Calculated properties

Fe diffusion via vacancies in Re (No. 194) (Re-site substitutional–vacancy pair, vacancy also on the Re site) was studied in RPBE on r2SCAN geometries, where its local magnetic moment on Fe in the transition state equals 1.20 μ_B.
Within r2SCAN on r2SCAN+rVV10 geometries, an unsupported (011) nanosheet comprising 8 cationic layers of orthorhombic Pca21-Hf0.5Zr0.5O2 (c as the polar axis, Hf layers alternating with Zr layers, each surface carrying 3 adsorbed HCl per 37 Å²) (remark: not checked against measurements; includes the effect of the field from its faces' net charge; it may have no barrier to the lower form; only metastable) is found to have a surface excess energy per unit area relative to the parent crystal and gaseous HCl at 0 K, averaged over both sides of -0.058 J m-2 and a total energy referenced to the bulk monoclinic (P21/c) crystal and isolated HCl molecules at T = 0 K of 37.5 meV per cation.
CuI dissociation (CuI* → Cu* + I*) on Al-terminated θ-CuAl2(001) carrying 6.2 preadsorbed C2H5 per square nanometre (surface cell area 1.46 nm²) was studied in harmonic transition-state theory on rev-vdW-DF2 (remark: this method missed its lab check on clean surfaces' barriers; the surface itself rearranges; the layer rearranges into a higher form than its reference, and a lower one may exist; the layer has a lower arrangement that the search missed; the barrier may be too high, as the path starts above the reactants' lowest state; the saddle has no imaginary mode on a rigid slab), where its log10 k_fwd (s⁻¹) at 200 °C equals 4.8, its log10 k_fwd (s⁻¹) at 300 °C equals 6.1 and its log10 k_fwd (s⁻¹) at 400 °C equals 7.0.
An O atom (bonded to 1 Si at 1.62 Å, 1 Al at 1.82 Å and 1 Ti at 2.23 Å; bonded to the added Al; 2.2 Å into the amorphous SiO2 from the electrode's outer plane) at Al on N's site (2.0 Å into the amorphous SiO2 from the electrode's outer plane) in a stack of amorphous SiO2 capacitor with TiN(001) electrodes and 1.7 excess O atoms per nm² was studied in LAK ΔSCF on r2SCAN geometries (remark: atoms' shifts narrowly missed their lab check; one small model of the interface; atoms move off their sites; the shift's zero is unsure by a few tenths of an eV), where its O 1s XPS peak shift toward higher binding energy relative to the mean line of defect-free a-SiO2 at 3–5.5 Å from the metal equals -0.79 eV.
An O atom (bonded to 1 In and 2 Ga at 1.82 to 2.14 Å) in amorphous In-Ga-Zn oxide (In:Ga:Zn = 2:3:1) (defect-free, quenched sample 7) was studied in r2SCAN meta-GGA (remark: such values missed their lab check; a learned potential made the glass), where its ¹⁷O C_Q equals 4.13 MHz and its electric field gradient asymmetry parameter equals 0.87.
Within HSE06 hybrid DFT, the F_O-Mg_Ti complex in antiferrodistortive SrTiO3 (charge 0, spin 1/2, on the O site with 4 Sr and 2 Ti at a mean 2.49 Å, about C1 symmetry, nucleus: F with 1 Mg at 2.02 Å, 1 Ti at 2.13 Å and 2 Sr at 2.63 Å, part of the defect, 2.84 Å from the atom with the most spin) (remark: this charge is never the stable one; some of the distortion may be the host's own) is found to have a spin-up minus spin-down electron count in the atom's Voronoi cell of -0.001 electrons.
the H_i defect in amorphous In-Ga-Sn-Zn oxide (In:Ga:Sn:Zn = 2:1:1:2) (charge -1, H coordinated by 2 Ga (1.62 Å, 1.67 Å), nearest-neighbour O of H at 2.36 Å) was studied in r2SCAN meta-GGA (remark: a learned potential made the glass; this method's wavenumbers just missed their lab check), where its frequency of the highest harmonic H mode equals 1950 cm^-1 and its Bader net charge on hydrogen equals -0.45 e.
A Ga atom (with a share of the trapped electrons; neighbours O at 1.87, 1.92 and 1.94 Å; nearest metal Ga at 2.46 Å; 4.96 Å from the defect) at interstitial H (charge -1; as a hydroxyl; nearest metals Zn at 2.4 Å, Zn at 2.5 Å, Ga at 2.6 Å, Ga at 2.8 Å and Zn at 3.0 Å) in amorphous Ga-Zn oxide (Ga:Zn = 1:1) was studied in r2SCAN meta-GGA (remark: such values missed their lab check; a learned potential made the glass; metals trap two of the electrons; includes a lasting rearrangement of the glass; the sign means little, as η is near 1), where its ⁷¹Ga QCC (C_Q) equals 27.1 MHz and its electric field gradient asymmetry parameter equals 0.89.
AlH(CH3)2 adsorbed on the Al-terminated Al3Ta(110) surface pre-covered by 17.9 Ta nm⁻² (surface cell area 1.4 nm²) was studied in rev-vdW-DF2 (remark: it may split as it lands), where its d(Al_ads–Ta_surf), shortest equals 2.71 Å, its d(C_ads–Ta_surf), shortest equals 2.48 Å, its d(H_ads–Ta_surf), shortest equals 1.96 Å, its largest Al-C bond length inside the adsorbate equals 2.18 Å and its aluminum–hydrogen bond length in the adsorbate equals 1.79 Å.
Within RPBE//r2SCAN+rVV10, the reaction Cd(NMe2)* + F* + Ga(NMe2)3(g) → Cd(NMe2)2* + GaF(NMe2)2(g) at a top Cd atom (originally bonded to 7 F) on CdF2(111) slab (1.50 nm² surface cell) (remark: not checked against measurements; a state may be metastable) is found to have a ligand uptake energy (negative = exothermic) of 0.70 eV.
Within HSE06 on r2SCAN+rVV10 geometries, the Ta_Hf/N_O co-doping pair at the 180° DW on (100) of polar orthorhombic HfO2, space group Pca21 (tetragonal-reversed, polar-in-register wall, charge 0, positions (0, 0, 0) and (0.25, -0.25, 0.25) of the non-polar parent unit cell, 3-fold coordinated O, one defect every 51 Å² of wall, wall advancing by O crossing the cation plane) (remark: not checked against measurements; the wall slides freely from some places) is found to have an overall barrier to wall passage through the defect, lower-barrier direction of 0.287 eV and an overall activation energy for the domain wall to cross the defect, harder direction of 0.358 eV.
Na on In's site in zinc-blende InP (F-43m) (charge -1, spin 1/2, about C3v symmetry, nucleus: Na with 4 P at 2.66 to 2.79 Å, part of the defect, 2.79 Å from the atom with the most spin) was studied in HSE06 hybrid DFT (remark: the isotropic part lacks core polarization), where its isotropic ²³Na HFCC equals 1.81 MHz and its ²³Na dipolar hyperfine coupling T (A∥ = a_iso + 2T) equals 6.88 MHz.
Si–Ge bond cleavage in Si(GeH3)3-GeH3 (a cluster model of SiGe) by HF together with H3O⁺ in aqueous solution (reactants plus 3 explicit H2O, preformed etchant complex conc. 1 M, direct non-adduct route) was studied in ωB97M-V/C-PCM//B3LYP-D4 (remark: this method missed its lab check; the change with temperature is unreliable; ωB97M-V's barriers for Ge and SiGe are far above those from measured etch rates), where its decadic logarithm of the Eyring–Polanyi rate per bond in s⁻¹ at 80 °C with the pre-formed etchant complex at 1 mol dm⁻³ equals -14.6.
Within r2SCAN+rVV10, the removal of one surface atom as Nb(g) on initially clean Nb(110) after adsorption of 9.8 F atoms per nm² (0.92 nm² surface cell) (remark: not checked against measurements; an upper bound) is found to have an E_rem, lowest value among the sites found, any ligands sourced from the surface of 8.36 eV.
An O atom (bonded to 1 Ga and 3 Zn; 2.01 Å from the defect) at interstitial H (charge -1; as a hydroxyl; nearest metals Zn at 2.4 Å, Zn at 2.4 Å, Zn at 2.4 Å, Ga at 2.6 Å and In at 2.7 Å) in In-Ga-Zn oxide (amorphous, 5:1:6 metal atomic ratio) was studied in r2SCAN meta-GGA (remark: such values missed their lab check; a learned potential made the glass; it may ionize in a larger cell; metals trap two of the electrons, and in HSE06 such forms are almost never as stable as charge +1; includes a lasting rearrangement of the glass), where its ¹⁷O C_Q equals -2.45 MHz and its electric field gradient asymmetry parameter equals 0.74.
Within HSE06-D3(BJ)//r2SCAN+rVV10, the etch step (*Si)2(*SiI)SiI + I(g) → Si-I-Si, with the radical bridging the two atoms whose bond has parted (I• breaking the Si-Si back bond) on Si(100)-(2×1):I with one I on each dimer atom (1.18 nm² surface cell) (remark: not checked against measurements; includes the strain of a crowded layer; other bonds change too; the product isn't quite the equation's; without the halogen atom's spin-orbit coupling) is found to have a minimum ΔE_rxn over the sites sampled (separated reactants → product) of 0.54 eV.
Within binary-encounter-Bethe (BEB) theory on G0W0 levels//ωB97X-D3(BJ), gaseous AlH3(NCMe) (name: (acetonitrile)trihydridoaluminium) (remark: not checked against measurements) is found to have a σ_ion (total, electron impact, 70 eV) of 10.9 Å², a σ_ion (total, electron impact, 100 eV) of 10.3 Å², a σ_ion (total, electron impact, 200 eV) of 7.91 Å², a σ_ion (total, electron impact, 500 eV) of 4.53 Å² and a σ_ion (total, electron impact, 1000 eV) of 2.72 Å².
Within harmonic transition-state theory on optB88-vdW//rev-vdW-DF2, RhH(CO)4_ads → RhH(CO)3_ads + CO_ads on the Rh(111) slab (areal density of preadsorbed CO = 7.9 nm⁻²) (surface cell area 1.01 nm²) (remark: the same calculation in rev-vdW-DF2 missed its lab check on clean surfaces' barriers; a bond is so stretched that an adsorbate may be little more than its pieces; a ligand is bound by another atom than usual; a pose with a barely broken bond is lower; an adsorbed state may be short-lived; the saddle has no imaginary mode on a rigid slab; may be too fast, as any rise to the separated fragments isn't counted) is found to have a log10 k_fwd (s⁻¹) at 200 °C of 13.0, a log10 k_fwd (s⁻¹) at 300 °C of 13.1 and a log10 k_fwd (s⁻¹) at 400 °C of 13.1.
Within ωB97X-D3(BJ), gaseous Mo(CO)5(py)⁻ (doublet, anion of: pentacarbonyl(pyridine)molybdenum) is found to have a zero-point vibrational energy (ZPVE) of 3.491 eV.
Within r2SCAN meta-GGA, the Pt_i defect in α-Al2O3 (No. 167) (N↑ − N↓ equivalent to 1 μB at q = -1 and 0 μB at q = -2, higher-lying local minimum at q = -1) (remark: one charge is never the lowest (negative U); one vibration describes it poorly; such barriers missed their lab check, and real ones can be far lower) is found to have a classical barrier for electron capture at charge state -1 (configuration-coordinate diagram) of 0.26 eV, a Marcus-theory energy barrier to electron capture, initial charge -1 of 0.23 eV, a ΔE_b for hole capture, q = -2 (classical, from potential energy curves along the configuration coordinate) of 2.03 eV and an E_b (Marcus), hole capture, q = -2 of 0.33 eV.
The Fe_Ga-P_N complex in gallium nitride GaN (charge -1, Cs symmetry, local vibrational mode: the highest of 3, mainly a stretch of Ga-P, in a phonon gap) was studied in r2SCAN meta-GGA (remark: its lab check passed, but had no case like this), where its ν_harm equals 476 cm^-1.
The reaction TiCl4 → TiCl3* + Cl* (dissociative adsorption) on pristine AlN(10-10) surface (0.93 nm² surface cell) was studied in HSE06-D3(BJ)//r2SCAN+rVV10 (remark: not checked against measurements; other bonds change too), where its reaction energy with the separated reactants as the zero of energy, to the product equals -4.64 eV.
The etch step (*NH)SiF2(CH3) + HCl(g) → *NH2 + SiClF2(CH3)(g) (HCl breaking the last Si-N back bond) on α-cristobalite SiO2 cut along the (101) plane and hydroxylated to 4.9 Q³ Si–OH groups per nm² (1.63 nm² surface cell) was studied in r2SCAN+rVV10, where its energy of the highest occupied state of the initial slab, referenced to vacuum equals -7.23 eV, its slab LUMO energy vs. vacuum before the reaction step equals -1.21 eV, its slab HOMO energy vs. vacuum after reaction, with any gas-phase product removed equals -6.66 eV and its E_LUMO of the reacted slab (E_vac = 0, any gas product removed) equals -1.34 eV.
the surface reaction CH3(a) → CH2(a) + H(a) on Ru(10-15) with CH3 preadsorbed at 7.4 nm⁻² (surface cell area 1.35 nm²) was studied in rev-vdW-DF2 (remark: this method missed its lab check on clean surfaces' barriers), where its forward barrier E_a,fwd, referenced to the adsorbed reactant equals 0.40 eV, its reverse activation barrier from the separately adsorbed products equals 0.64 eV and its transition-state energy relative to that on the clean surface, both referenced to the gas phase equals 0.76 eV.